Relaxed structures from a DFT study of these cases:
- an O vacancy with added NH near the interface of HfO2/SiO2 on Si(001) (model 2)
- an O vacancy near the interface of HfO2/SiO2 on Si(001) (model 2)

They can include metastable forms and reference structures, such as a clean host or a free molecule. Learned potentials proposed many of the starting structures, and made any amorphous part.

A periodic cell (H5Hf33NO129Si122, charge -2), relaxed in r2SCAN:
290
Lattice="10.8885 0 0 0 10.8885 0 -0.2638 -0.329 39.0348" pbc="T T T"
O 7.983 8.041 0.205
O 2.786 8.112 0.26
O 2.709 2.628 0.355
Si 1.693 6.945 0.638
Si 9.06 9.223 0.595
Si 7.401 1.68 0.679
Si 6.873 6.935 0.706
Si 1.62 1.479 0.769
Si 9.014 3.486 0.766
Si 3.784 3.761 0.84
Si 3.881 9.235 0.778
Si 10.817 8.075 1.771
Si 5.509 2.574 1.89
Si 8.061 5.294 1.937
Si 10.819 2.58 1.991
Si 2.66 5.364 2.106
Si 5.407 8.082 2.114
Si 2.711 10.779 2.07
Si 8.141 10.813 2.077
Si 9.5 6.689 3.235
Si 4.138 1.254 3.347
Si 1.259 9.394 3.302
Si 9.569 1.206 3.432
Si 1.252 3.989 3.382
Si 6.735 3.972 3.361
Si 4.063 6.684 3.446
Si 6.744 9.483 3.433
Si 2.712 2.629 4.66
Si 8.148 2.617 4.687
Si 10.805 5.364 4.707
Si 2.646 8.068 4.692
Si 8.161 8.055 4.656
Si 5.409 5.311 4.763
Si 0.003 10.734 4.766
Si 5.395 10.806 4.793
Si 1.383 1.254 6.058
Si 6.801 1.279 6.084
Si 4.034 3.963 6.099
Si 9.472 3.991 6.083
Si 1.308 6.702 6.06
Si 6.795 6.706 6.056
Si 4.005 9.415 6.09
Si 9.492 9.39 6.088
Si -0.015 2.61 7.386
Si 5.45 2.633 7.428
Si 2.667 5.345 7.413
Si 8.137 5.374 7.441
Si -0.03 8.044 7.431
Si 5.401 8.046 7.407
Si 8.13 10.775 7.423
Si 2.695 10.792 7.454
Si 4.114 1.25 8.769
Si 9.504 1.254 8.766
Si 1.317 3.979 8.771
Si 6.801 4.004 8.803
Si 4.033 6.696 8.789
Si 9.485 6.738 8.822
Si 1.315 9.411 8.789
Si 6.767 9.401 8.78
Si 2.744 2.629 10.049
Si 8.198 2.651 10.133
Si -0.062 5.334 10.121
Si 5.412 5.343 10.136
Si 2.691 8.083 10.145
Si 10.79 10.722 10.129
Si 5.445 10.772 10.138
Si 8.132 8.108 10.191
Si 1.375 1.203 11.293
Si 6.863 1.244 11.451
Si 4.074 3.949 11.476
Si 1.261 6.725 11.456
Si 6.779 6.699 11.509
Si 4.074 9.438 11.517
Si 9.533 4.001 11.569
Si 9.425 9.486 11.66
Si 0.223 2.61 12.679
Si 2.696 5.38 12.709
Si 2.613 -0.089 12.758
Si 5.453 2.514 12.77
Si 8.064 5.316 12.919
Si 10.742 7.966 12.898
Si 5.495 8.129 12.864
Si 8.168 0.149 13.063
Si 3.998 1.236 14.117
Si 1.567 3.911 14.112
Si 4.044 6.721 14.054
Si 1.244 9.425 14.104
Si 6.692 3.869 14.243
Si 9.845 1.597 14.329
Si 6.723 9.567 14.344
Si 9.392 6.601 14.391
Si 10.551 4.616 15.208
N 9.603 3.11 15.313
Si 4.947 4.985 15.293
Si 2.738 8.139 15.343
Si 3.462 3.144 15.399
Si 10.698 10.627 15.528
Si 8.339 8.464 15.647
Si 4.836 10.464 15.566
O 3.809 9.229 15.993
O 9.523 9.553 16.002
Si 8.063 3.186 16.075
O 1.903 7.232 16.453
O 0.196 5.048 16.715
H 5.297 5.336 16.704
H 0.493 0.158 16.787
O 5.003 0.356 17.012
O 7.915 1.787 16.954
O 3.827 2.745 17.003
H 8.019 4.316 17.047
O 7.605 8.257 17.139
Si 1.022 6.249 17.376
Si 4.593 1.649 17.9
O -0.092 7.183 18.119
O 2.029 5.489 18.425
Si 7.514 1.342 18.466
Si 7.515 8.978 18.577
O 7.508 10.594 18.555
O 6.007 1.967 18.686
O 3.738 7.367 18.956
O 3.489 1.429 19.11
O 6.223 8.388 19.414
O 4.111 9.891 19.358
Si 10.277 7.757 19.517
O 8.784 8.427 19.464
O 8.578 1.915 19.563
Si 2.971 6.074 19.58
Si 4.646 8.435 19.768
Si 3.579 0.262 20.188
O 4.131 5.114 20.152
O 0.505 8.656 20.204
O 10.406 3.692 20.549
O 9.925 6.479 20.521
O 6.734 5.684 20.742
Si 9.587 2.289 20.8
O 1.933 6.423 20.818
O 2.174 10.676 20.903
O 10.678 1.05 20.997
Si 5.339 5.024 21.224
O 4.135 8.218 21.316
O 4.529 0.64 21.427
O 5.482 3.469 21.627
Hf 8.206 6.64 21.62
Hf 1.905 8.383 21.618
Hf 0.206 5.155 21.764
O 6.907 10.403 21.801
Si 0.981 0.442 21.893
O 8.731 2.349 22.193
O 9.02 8.625 22.31
Si 5.545 0.106 22.53
O 6.727 7.837 22.559
O 0.656 9.899 22.638
O 9.119 5.362 22.747
O 4.992 5.648 22.747
Si 7.568 9.242 22.725
O 1.621 1.479 22.917
O 0.508 7.22 22.905
O -0.04 3.65 23.039
O 2.022 4.915 23.092
O 2.815 8.069 23.439
O 5.928 1.361 23.515
O 5.087 9.794 23.526
Hf 5.338 3.509 23.566
Hf 4.827 7.674 23.563
Hf 9.078 3.299 23.894
Hf 10.402 8.735 23.977
Hf 1.578 3.108 24.094
O 7.138 3.912 24.23
O 7.746 9.834 24.223
O 3.649 2.759 24.314
Hf 1.916 6.458 24.423
O 8.919 7.669 24.916
O -0.153 2.37 25.188
O 3.746 6.521 25.173
O 6.071 7.5 25.217
Hf 6.659 0.444 25.298
O 8.247 1.843 25.267
O 0.571 5.168 25.307
O 0 10.178 25.382
O 0.659 7.762 25.592
O 5.188 4.395 25.819
O 9.039 4.456 25.89
O 2.013 3.344 26.115
Hf 9.922 6.312 26.093
O 5.799 1.989 26.222
Hf 9.806 0.799 26.282
Hf 7.506 8.569 26.292
Hf 3.895 2.784 26.415
Hf 7.131 3.627 26.378
O 5.646 10.067 26.422
O 8.2 10.5 26.579
Hf 5.145 6.326 26.726
Hf 0.196 3.694 27.002
Hf 1.161 9.363 27.092
O 3.073 8.841 27.201
O 3.333 1.023 27.283
O 8.981 7.601 27.423
O 6.805 5.251 27.513
O 9.739 2.293 27.673
O 10.678 5.526 27.836
O 6.296 7.801 27.758
O 0.096 0.035 27.856
Hf 4.463 10.175 28.133
O 3.826 6.258 28.248
O 7.265 2.832 28.293
O 3.859 3.566 28.311
O 1.115 2.738 28.519
O 0.759 7.991 28.466
O 6.462 10.174 29.038
Hf 2.911 1.951 29.19
O 2.353 10.036 29.245
Hf 9.921 7.132 29.255
Hf 2.723 7.773 29.287
Hf 10.537 1.372 29.434
O 4.61 0.882 29.45
Hf 7.163 4.524 29.502
Hf 6.616 1.306 29.563
O 4.49 8.639 29.613
O 8.628 0.791 29.651
O 8.869 5.463 29.729
Hf 6.451 8.181 29.778
Hf 4.142 4.849 29.996
O 5.947 6.087 29.968
O 8.58 8.469 30.032
O 5.644 3.243 30.241
O 1.529 1.276 30.494
O 2.728 6.09 30.536
O 2.897 3.337 30.812
O 10.519 10.505 30.802
O 10.503 2.856 31.025
O -0.154 6.446 30.969
O 1.806 8.251 31.112
Hf 1.655 10.218 31.206
O 7.85 3.82 31.345
Hf 8.537 10.341 31.253
O 6.998 1.134 31.505
Hf 9.705 4.73 31.551
O 6.808 9.177 31.64
Hf 1.391 2.752 32.027
O 4.97 4.814 32.122
O 3.407 10.389 32.074
Hf 6.133 2.927 32.3
Hf 1.539 6.549 32.264
O 0.79 4.604 32.484
O 5.316 7.508 32.661
O 4.643 1.693 32.817
O 1.164 0.778 32.925
Si 6.2 8.792 33.111
Si 4.738 6.06 33.175
O 8.859 10.388 33.225
Si 4.219 0.206 33.263
O 9.021 5.393 33.263
O 3.162 6.236 33.375
O 0.576 7.627 33.598
O 5.392 10.061 33.712
O 7.415 8.473 34.148
O 6.539 3.359 34.17
Si 1.711 0.974 34.444
O 1.621 2.67 34.386
O 5.625 5.803 34.488
O 3.206 0.407 34.554
Si 8.556 9.579 34.608
Si 9.259 5.172 34.839
O 10.22 3.853 34.995
Si 0.045 7.68 35.11
Si 6.397 4.577 35.209
O 9.929 8.95 35.218
Si 0.828 3.616 35.543
O 10.027 6.404 35.514
O 0.815 0.442 35.659
O 7.89 4.992 35.664
O 1.643 4.96 35.776
O 7.917 10.426 35.845
O 1.339 7.582 36.114
O 5.501 4.307 36.517
Si 1.956 6.218 36.78
O 0.763 2.708 36.871
O 3.577 6.227 36.937
Si 0.272 1.164 37.029
O 9.561 1.105 37.078
Si 8.381 0.013 37.328
Si 4.715 5.241 37.584
O 7.165 0.727 38.142
O 1.181 5.937 38.184
O 9.031 9.682 38.195
O 0.896 0.506 38.349
H 9.128 3.536 38.41
O 5.8 6.118 38.396
O 3.964 4.174 38.503
H 4.25 9.501 38.604

A periodic cell (H5Hf33NO129Si122), relaxed in HSE06:
290
Lattice="10.8885 0 0 0 10.8885 0 -0.2638 -0.329 39.0348" pbc="T T T"
O 7.957 7.981 0.214
O 2.736 8.073 0.283
O 2.673 2.578 0.374
Si 1.65 6.898 0.616
Si 9.023 9.173 0.572
Si 1.582 1.427 0.744
Si 7.361 1.628 0.657
Si 8.973 3.437 0.745
Si 6.839 6.881 0.685
Si 3.752 3.714 0.815
Si 3.843 9.191 0.753
Si 10.776 8.024 1.751
Si 5.469 2.523 1.867
Si 8.026 5.24 1.921
Si 10.776 2.53 1.969
Si 2.673 10.73 2.05
Si 2.621 5.314 2.081
Si 5.369 8.033 2.088
Si 8.096 10.757 2.053
Si 9.462 6.638 3.209
Si 4.096 1.206 3.319
Si 1.208 3.942 3.349
Si 6.696 3.918 3.332
Si 1.219 9.341 3.271
Si 9.523 1.147 3.397
Si 4.025 6.631 3.412
Si 6.699 9.434 3.405
Si 2.667 2.577 4.636
Si 8.115 8.004 4.632
Si 8.101 2.554 4.664
Si 5.366 5.252 4.735
Si 10.763 5.313 4.682
Si 2.605 8.011 4.666
Si 10.844 10.677 4.734
Si 5.35 10.755 4.767
Si 1.33 1.194 6.02
Si 9.431 3.928 6.04
Si 1.266 6.648 6.035
Si 6.75 6.646 6.02
Si 6.745 1.224 6.065
Si 3.988 3.912 6.071
Si 9.448 9.338 6.059
Si 3.963 9.364 6.053
Si 5.381 2.572 7.42
Si 10.833 2.557 7.358
Si 2.627 5.296 7.4
Si 8.082 5.29 7.4
Si 5.357 7.993 7.372
Si 10.811 7.989 7.415
Si 2.639 10.731 7.421
Si 8.086 10.723 7.401
Si 9.463 1.209 8.731
Si 1.277 3.921 8.746
Si 6.717 9.345 8.741
Si 4.021 1.195 8.752
Si 6.735 3.948 8.782
Si 9.442 6.634 8.763
Si 3.997 6.652 8.764
Si 1.274 9.36 8.77
Si 2.668 2.574 10.082
Si 8.144 2.597 10.111
Si 5.359 5.3 10.129
Si 10.789 5.265 10.106
Si 2.645 8.019 10.142
Si 8.078 7.993 10.114
Si 5.367 10.706 10.091
Si 10.764 10.698 10.097
Si 1.27 1.191 11.357
Si 6.771 1.183 11.377
Si 1.238 6.633 11.45
Si 4.025 3.914 11.477
Si 6.728 6.65 11.499
Si 4.025 9.384 11.505
Si 9.408 9.35 11.501
Si 9.479 3.95 11.551
Si 5.459 2.515 12.749
Si 2.594 -0.103 12.755
Si 0.02 2.522 12.796
Si 2.612 5.284 12.779
Si 10.751 7.957 12.848
Si 8.047 10.758 12.826
Si 8.055 5.301 12.914
Si 5.418 8.043 12.875
Si 9.481 1.21 14.118
Si 3.98 1.276 14.07
Si 3.994 6.638 14.105
Si 1.263 9.378 14.09
Si 6.741 3.823 14.237
Si 1.368 3.86 14.2
Si 9.347 6.702 14.338
Si 6.679 9.497 14.303
Si 4.961 4.9 15.306
Si 3.385 3.128 15.411
Si 10.557 4.962 15.362
Si 2.817 8.21 15.378
Si 10.645 10.556 15.425
Si 4.902 10.575 15.513
Si 8.37 2.672 15.575
Si 8.286 8.473 15.684
O 3.902 9.33 15.86
O 9.537 9.476 15.997
N 9.452 3.885 16.131
H 0.407 0.297 16.608
O 0.595 5.428 16.6
H 5.261 5.244 16.725
O 2.129 7.597 16.72
O 7.999 1.827 16.929
O 5.067 0.421 16.969
O 3.785 2.715 16.983
H 9.753 3.714 17.085
O 7.567 8.332 17.171
Si 1.233 6.537 17.518
Si 4.639 1.688 17.896
O 0 7.321 18.201
Si 7.582 1.438 18.444
O 2.139 5.655 18.538
O 7.554 10.694 18.543
O 6.067 2.06 18.613
Si 7.574 9.084 18.612
O 3.577 1.473 19.132
O 3.91 7.417 19.097
O 8.887 8.581 19.426
O 4.163 9.95 19.402
O 8.647 2.03 19.526
O 6.326 8.515 19.509
Si 10.339 7.879 19.599
Si 3.077 6.179 19.724
Si 4.756 8.538 19.887
Si 3.626 0.319 20.231
O 4.172 5.146 20.266
O 0.573 8.754 20.29
O 10.459 3.79 20.561
O 9.956 6.584 20.564
Si 9.639 2.387 20.8
O 6.777 5.783 20.782
O 2.215 -0.126 20.944
O 2.025 6.56 20.925
O 10.724 1.143 20.99
Si 5.413 5.098 21.298
O 4.244 8.373 21.435
O 4.571 0.672 21.478
O 5.57 3.552 21.689
Hf 8.254 6.702 21.697
Hf 1.949 8.503 21.727
O 6.974 10.464 21.75
Hf 0.238 5.231 21.827
Si 1.006 0.537 21.916
O 8.768 2.435 22.174
O 9.088 8.647 22.259
Si 5.668 0.206 22.526
O 6.81 7.941 22.643
Si 7.677 9.343 22.696
O 0.668 10.012 22.69
O 9.196 5.437 22.8
O 5.072 5.743 22.807
O 1.652 1.576 22.923
O 0.566 7.355 22.98
O -0.01 3.703 23.064
O 2.021 5.015 23.136
O 6.051 1.476 23.47
O 2.91 8.177 23.529
Hf 5.401 3.525 23.624
Hf 4.912 7.717 23.634
O 5.359 9.965 23.676
Hf 9.111 3.317 23.92
Hf 10.376 8.851 24.041
Hf 1.611 3.182 24.126
O 8.074 10.018 24.111
O 3.675 2.805 24.322
O 7.197 3.974 24.274
Hf 1.955 6.555 24.477
O 8.954 7.714 24.979
Hf 6.676 0.387 25.238
O -0.133 2.406 25.208
O 3.812 6.547 25.187
O 8.266 1.851 25.266
O 6.139 7.511 25.288
O 0.644 5.22 25.363
O 0.056 10.24 25.432
O 0.652 7.819 25.616
O 5.218 4.37 25.859
O 9.092 4.474 25.908
O 5.825 1.962 26.137
O 2.041 3.331 26.145
Hf 9.969 6.332 26.13
Hf 9.805 0.827 26.295
Hf 3.921 2.745 26.423
Hf 7.172 3.596 26.398
Hf 7.511 8.556 26.431
O 5.707 10.038 26.452
O 8.211 10.485 26.555
Hf 5.169 6.29 26.767
Hf 0.22 3.7 27.026
O 3.091 8.793 27.234
Hf 1.194 9.415 27.173
O 3.346 0.977 27.272
O 6.84 5.224 27.533
O 8.972 7.555 27.479
O 9.735 2.316 27.685
O 6.287 7.766 27.834
O 0.068 0.053 27.889
O 10.689 5.53 27.868
Hf 4.486 10.126 28.14
O 7.233 2.792 28.306
O 3.871 3.504 28.328
O 3.83 6.205 28.262
O 1.111 2.716 28.536
O 0.745 7.99 28.479
O 6.461 10.12 29.081
Hf 2.898 1.897 29.183
O 2.316 10.024 29.212
Hf 9.92 7.108 29.303
Hf 2.719 7.722 29.286
O 4.608 0.838 29.439
Hf 10.515 1.372 29.455
Hf 7.165 4.487 29.525
Hf 6.606 1.268 29.581
O 4.465 8.61 29.64
O 8.615 0.762 29.66
O 8.869 5.436 29.764
Hf 6.413 8.133 29.867
Hf 4.132 4.788 30.018
O 5.936 6.031 29.992
O 8.549 8.422 30.078
O 5.65 3.199 30.266
O 1.509 1.247 30.498
O 2.718 6.047 30.536
O 2.897 3.278 30.815
O 10.503 10.483 30.816
O 10.496 2.837 31.045
O -0.165 6.422 31.01
O 1.806 8.224 31.105
Hf 1.633 10.192 31.202
Hf 8.524 10.311 31.262
O 7.847 3.79 31.367
O 7.002 1.102 31.517
Hf 9.696 4.703 31.582
O 6.783 9.171 31.68
Hf 1.382 2.723 32.03
O 4.954 4.757 32.142
O 3.374 10.382 32.084
Hf 6.137 2.876 32.322
Hf 1.544 6.523 32.267
O 0.795 4.575 32.491
O 5.354 7.44 32.642
O 1.143 0.754 32.927
O 4.671 1.63 32.871
Si 6.18 8.746 33.138
Si 4.739 6.013 33.178
O 8.853 10.341 33.235
Si 4.193 0.157 33.29
O 9.009 5.357 33.295
O 3.171 6.223 33.377
O 0.574 7.588 33.614
O 5.325 9.971 33.75
O 6.553 3.323 34.188
O 7.395 8.438 34.171
Si 1.682 0.936 34.444
O 1.595 2.628 34.402
O 5.611 5.761 34.502
O 3.17 0.366 34.572
Si 8.546 9.535 34.606
Si 9.242 5.138 34.865
O 10.196 3.815 35.026
Si 0.029 7.639 35.113
Si 6.394 4.539 35.213
O 9.909 8.903 35.23
Si 0.805 3.57 35.55
O 10.022 6.363 35.538
O 0.77 0.405 35.651
O 7.875 4.966 35.695
O 1.629 4.907 35.788
O 7.906 10.395 35.839
O 1.321 7.542 36.127
O 5.486 4.26 36.517
Si 1.929 6.174 36.77
O 0.738 2.663 36.882
Si 0.243 1.123 37.015
O 3.546 6.182 36.955
O 9.534 1.069 37.113
Si 8.354 -0.026 37.315
Si 4.687 5.189 37.563
O 7.132 0.679 38.138
O 1.15 5.892 38.178
O 8.988 9.64 38.193
O 0.871 0.457 38.337
H 9.08 3.492 38.394
O 5.762 6.063 38.397
O 3.948 4.12 38.495
H 4.205 9.453 38.577

A periodic cell (H5Hf33NO129Si122, charge -1, net moment 1 μB), relaxed in HSE06:
290
Lattice="10.8885 0 0 0 10.8885 0 -0.2638 -0.329 39.0348" pbc="T T T"
O 7.994 7.931 0.18
O 2.714 2.527 0.344
O 2.779 8.014 0.259
Si 9.054 9.127 0.546
Si 1.682 6.853 0.61
Si 1.621 1.38 0.725
Si 7.389 1.584 0.655
Si 9.012 3.381 0.726
Si 6.876 6.834 0.66
Si 3.887 9.133 0.729
Si 3.782 3.67 0.798
Si 10.812 7.981 1.727
Si 5.503 2.48 1.847
Si 8.066 5.187 1.888
Si 10.816 2.475 1.951
Si 2.715 10.675 2.017
Si 8.134 10.704 2.034
Si 2.655 5.263 2.067
Si 5.411 7.978 2.068
Si 9.51 6.577 3.171
Si 1.267 9.284 3.244
Si 4.142 1.146 3.287
Si 1.252 3.881 3.331
Si 6.745 3.863 3.307
Si 9.571 1.084 3.376
Si 4.073 6.57 3.392
Si 6.748 9.372 3.384
Si 2.717 2.512 4.606
Si 8.148 2.492 4.636
Si 8.17 7.934 4.593
Si 2.653 7.952 4.64
Si 5.417 5.189 4.711
Si 10.806 5.255 4.652
Si 0.007 10.612 4.71
Si 5.398 10.697 4.734
Si 1.391 1.126 5.987
Si 6.796 1.156 6.036
Si 4.044 3.839 6.04
Si 9.484 3.863 6.008
Si 1.316 6.58 6.004
Si 6.817 6.576 5.984
Si 4.019 9.302 6.021
Si 9.504 9.256 6.024
Si 0.004 2.489 7.314
Si 5.43 7.928 7.32
Si 5.434 2.499 7.395
Si 2.68 5.222 7.359
Si 8.139 5.216 7.373
Si -0.022 7.914 7.391
Si 8.14 10.638 7.354
Si 2.7 10.667 7.393
Si 4.08 1.124 8.738
Si 9.532 1.115 8.662
Si 1.339 3.842 8.709
Si 4.08 6.575 8.689
Si 9.503 6.552 8.741
Si 1.342 9.287 8.733
Si 6.775 9.271 8.71
Si 6.799 3.862 8.751
Si 8.212 2.474 10.043
Si 2.722 2.504 10.067
Si -0.037 5.168 10.075
Si 5.415 5.227 10.076
Si 2.751 7.942 10.062
Si 8.136 7.918 10.082
Si -0.052 10.637 10.051
Si 5.43 10.629 10.074
Si 1.325 1.12 11.349
Si 1.367 6.546 11.344
Si 6.845 1.094 11.359
Si 4.091 3.854 11.445
Si 9.477 9.293 11.441
Si 9.544 3.797 11.482
Si 6.778 6.563 11.451
Si 4.085 9.3 11.481
Si 5.539 2.461 12.705
Si 0.007 7.897 12.682
Si 2.651 10.702 12.742
Si 0.071 2.417 12.818
Si 8.098 5.138 12.779
Si 2.674 5.215 12.758
Si 8.132 10.674 12.82
Si 5.472 7.951 12.853
Si 9.625 6.424 13.941
Si 4.064 1.213 14.018
Si 4.045 6.571 14.107
Si 1.308 9.279 14.063
Si 9.527 1.113 14.168
Si 6.843 3.717 14.217
Si 1.439 3.787 14.189
Si 6.745 9.403 14.268
Si 5.053 4.815 15.244
Si 3.445 3.07 15.327
Si 10.61 4.853 15.36
Si 2.9 8.188 15.376
Si 10.633 10.373 15.427
Si 5.003 10.558 15.493
Si 8.505 2.657 15.628
O 3.983 9.325 15.817
Si 8.107 8.495 15.947
O 9.543 9.266 16
N 9.506 3.873 16.053
H 8.288 7.034 16.09
O 0.643 5.643 16.44
H 0.416 0.068 16.622
H 5.335 5.145 16.672
O 2.244 7.695 16.786
O 3.755 2.677 16.924
O 5.138 0.425 16.962
O 8.04 1.769 16.955
O 7.281 8.894 17.321
Si 1.239 6.649 17.47
Si 4.666 1.716 17.84
O 0.019 7.472 18.155
Si 7.59 1.628 18.491
O 6.055 2.224 18.548
O 2.078 5.75 18.545
Si 7.504 9.353 18.826
O 7.555 0.055 18.94
O 3.62 1.487 19.097
O 4.012 7.377 19.177
O 4.052 9.93 19.423
O 8.62 2.318 19.549
O 8.839 8.635 19.458
Si 10.344 7.986 19.555
Si 3.034 6.209 19.739
O 6.325 8.684 19.759
Si 4.726 8.577 19.967
Si 3.609 0.362 20.214
O 4.039 5.103 20.322
O 0.545 8.865 20.299
O 9.967 6.677 20.492
O 10.538 3.849 20.667
O 6.643 5.889 20.707
Si 9.652 2.479 20.801
O 10.682 1.179 20.916
O 1.998 6.665 20.934
O 2.199 -0.026 20.971
Si 5.344 5.137 21.278
O 4.578 0.706 21.45
Hf 8.17 6.864 21.498
O 4.171 8.442 21.502
O 5.586 3.608 21.703
Hf 1.922 8.587 21.737
Hf 0.157 5.372 21.842
Si 0.947 0.616 21.89
O 6.983 10.583 21.884
O 8.822 2.46 22.207
O 9.031 8.757 22.316
Si 5.616 0.287 22.572
O 9.052 5.618 22.628
O 6.742 8 22.627
O 0.633 10.101 22.702
O 5.014 5.78 22.804
Si 7.603 9.387 22.784
O 1.504 1.722 22.887
O 0.529 7.421 22.992
O 1.988 5.092 23.152
O -0.138 3.991 23.251
O 5.946 1.554 23.541
Hf 5.335 3.654 23.631
Hf 4.859 7.782 23.637
O 2.853 8.252 23.568
O 5.27 10.029 23.697
Hf 9.03 3.322 23.957
Hf 10.351 8.884 24.032
Hf 1.526 3.276 24.141
O 3.614 2.909 24.329
O 7.145 4.016 24.309
O 7.919 9.958 24.267
Hf 1.934 6.611 24.494
O 8.95 7.728 24.984
O 10.677 2.437 25.213
O 3.792 6.597 25.191
Hf 6.58 0.442 25.294
O 8.194 1.878 25.305
O 6.106 7.569 25.281
O -0.019 10.276 25.441
O 0.681 5.283 25.466
O 0.629 7.874 25.633
O 5.176 4.425 25.88
O 9.062 4.524 25.927
O 5.771 2.008 26.242
O 1.962 3.297 26.162
Hf 9.956 6.373 26.155
Hf 9.747 0.86 26.323
Hf 3.866 2.803 26.424
Hf 7.123 3.642 26.426
Hf 7.52 8.614 26.384
O 5.623 10.083 26.478
O 8.14 10.555 26.636
Hf 5.155 6.358 26.77
Hf 0.171 3.735 27.054
O 3.046 8.847 27.238
Hf 1.147 9.442 27.16
O 3.296 1.034 27.296
O 8.972 7.625 27.479
O 6.805 5.271 27.552
O 9.702 2.346 27.71
O 6.304 7.817 27.817
O 0.048 0.092 27.898
O 10.628 5.561 27.915
Hf 4.431 10.185 28.166
O 7.233 2.849 28.334
O 3.82 3.569 28.329
O 3.809 6.266 28.26
O 0.722 8.027 28.488
O 1.065 2.78 28.578
O 6.419 10.174 29.097
Hf 2.866 1.957 29.191
O 2.306 10.057 29.238
Hf 9.898 7.15 29.313
Hf 2.691 7.769 29.29
O 4.574 0.901 29.459
Hf 10.493 1.404 29.472
Hf 7.137 4.537 29.544
Hf 6.582 1.312 29.582
O 4.445 8.645 29.634
O 8.592 0.799 29.675
O 8.819 5.509 29.807
Hf 6.398 8.185 29.84
Hf 4.109 4.84 30.018
O 5.9 6.083 29.997
O 8.534 8.478 30.077
O 5.62 3.247 30.265
O 1.492 1.284 30.508
O 2.693 6.089 30.536
O 2.874 3.328 30.831
O 10.486 10.517 30.82
O -0.178 6.451 31.015
O 10.469 2.865 31.07
O 1.782 8.258 31.12
Hf 1.62 10.226 31.213
Hf 8.504 10.338 31.261
O 7.824 3.82 31.374
O 6.967 1.136 31.519
Hf 9.674 4.736 31.593
O 6.764 9.191 31.679
Hf 1.364 2.755 32.041
O 4.939 4.793 32.147
O 3.369 10.402 32.09
Hf 6.11 2.907 32.318
Hf 1.53 6.548 32.272
O 0.775 4.605 32.502
O 5.318 7.476 32.672
O 1.133 0.768 32.924
O 4.642 1.666 32.879
Si 6.167 8.773 33.14
Si 4.721 6.04 33.193
O 8.849 10.351 33.232
Si 4.186 0.184 33.293
O 8.998 5.378 33.312
O 3.151 6.237 33.389
O 0.563 7.599 33.627
O 5.33 10.012 33.753
O 6.562 3.341 34.175
O 7.388 8.45 34.163
Si 1.673 0.947 34.439
O 1.578 2.638 34.397
O 5.604 5.774 34.507
O 3.161 0.382 34.576
Si 8.543 9.54 34.6
Si 9.233 5.149 34.88
O 10.181 3.821 35.038
Si 0.025 7.643 35.129
Si 6.39 4.548 35.207
O 9.902 8.905 35.232
O 0.758 0.404 35.636
Si 0.793 3.572 35.554
O 10.018 6.368 35.556
O 7.864 4.98 35.705
O 1.624 4.906 35.775
O 7.904 10.397 35.831
O 1.322 7.538 36.135
O 5.474 4.236 36.495
Si 1.935 6.163 36.767
O 0.735 2.655 36.879
O 3.553 6.164 36.94
Si 0.247 1.111 37.012
O 9.541 1.049 37.118
Si 8.365 -0.053 37.312
Si 4.692 5.167 37.552
O 7.14 0.638 38.133
O 1.161 5.856 38.168
O 9.007 9.602 38.164
O 0.896 0.427 38.311
H 9.117 3.429 38.372
O 5.782 6.032 38.371
O 3.955 4.095 38.478
H 4.248 9.385 38.547
